DFT results

[CHGNet 0.3.0 (machine-learned potential)] corundum V₂O₃, shear strain of +4.5% between the [0001] and [11̄00] directions (remark: doubtful: it relaxed to a cell whose proportions differ from the given one's by over 8%): strain-induced change in total energy = 1.408 meV/atom, τ = 1.006 GPa
[PET-OMat-S (machine-learned potential)] rhombohedral Hf₂ZrTi₂N₅ in R3m, No. 160, (0001) in-plane biaxial strain of -0.75%: strain-induced change in total energy = 1.717 meV/atom, average in-plane stress (tensile positive) = -3.380 GPa
[DFT (LDA)] cubic CsPbF₃, -0.5% [111] uniaxial strain: strain-induced change in total energy = 0.102 meV/atom, uniaxial tensile stress (negative in compression) = -0.137 GPa
[PET-OMat-S (machine-learned potential)] La2Au4CdGe in R-3m, +1.6% biaxial strain in the (10-10) plane: strain-induced change in total energy = 2.369 meV/atom, average in-plane stress (tensile positive) = 1.006 GPa